reaction Ru(EtCp)(dmpd)* → Ru(dmpd)* + (EtCp)* on Ru(0001) precovered with 7.5 O per nm², 1.59 nm² cell, dmpd: 2,4-dimethylpentadienyl; optB88-vdW//rev-vdW-DF2 (remark: the same calculation in rev-vdW-DF2 missed its lab check on clean surfaces' barriers; any barrier to entering the layer is left out; DFT didn't follow the whole path); ETS − E(gas-phase reactant): -0.26 eV
SiH2I2(ads) → SiHI2(ads) + H(ads) on the Mo(110) surface; RPBE//rev-vdW-DF2 (remark: it probably has a faster way to split; only an estimate, as no saddle converged; a reactant or product has no intact minimum); ETS − E(gas-phase reactant): -0.16 eV
decomposition of adsorbed Rh(CH2CHCH2)3 to adsorbed Rh(CH2CHCH2)2 and adsorbed CH2CHCH2 on Rh(111) with 5.1 preadsorbed O atoms per nm², slab area 1.57 × 10⁻¹⁴ cm² per cell; RPBE//rev-vdW-DF2 (remark: any barrier to entering the layer is left out; only an estimate, as no saddle converged); ETS − E(gas-phase reactant): 0.94 eV
reaction Ir(EtCp)(cod)* → Ir(cod)* + (EtCp)* on Ir(111) precovered with 3.7 NH per nm², 1.61 nm² cell, cod: 1,5-cyclooctadiene; r2SCAN+rVV10//rev-vdW-DF2 (remark: the same calculation in rev-vdW-DF2 missed its lab check on clean surfaces' barriers; the search may have missed a lower arrangement of the layer; any barrier to entering the layer is left out; the saddle is mainly another motion than the bond's breaking); ETS − E(gas-phase reactant): -0.04 eV
loss of one O atom from adsorbed MoOBr4 to the surface, forming MoBr4* and O*, on Si-terminated MoSi2(112) in the tetragonal phase; optB88-vdW//rev-vdW-DF2 (remark: the same calculation in rev-vdW-DF2 missed its lab check; a lower path, on which other bonds change too, may exist; only an estimate, as no saddle converged); ETS − E(gas-phase reactant): -3.22 eV
reaction Cu(hfac)(vtms)* → Cu(vtms)* + hfac* on Al-terminated θ-CuAl2(001) precovered with 15.9 Al per nm², 1.83 nm² cell, hfac: hexafluoroacetylacetonate, vtms: vinyltrimethylsilane, SiC5H12; optB88-vdW//rev-vdW-DF2 (remark: the same calculation in rev-vdW-DF2 missed its lab check on clean surfaces' barriers; the saddle has no imaginary mode on a rigid slab; the surface itself rearranges); ETS − E(gas-phase reactant): -3.19 eV; TS energy shift, covered minus clean surface, gas-referenced: 0.40 eV
dissociation of adsorbed Si2Cl6 into adsorbed SiCl2SiCl3 and adsorbed Cl on the Si-terminated (021) surface of C49-TiSi2 (indexed with a < c < b); RPBE//rev-vdW-DF2; ETS − E(gas-phase reactant): 1.29 eV